W_Si substitutional defect at the (110) twin boundary in MnP-type NiSi, one solute atom per 0.68 nm² by PBEsol (remark: not checked against measurements) -> energy change on moving the solute from a substitutional site in bulk NiSi to the most stable segregation site -1.33 eV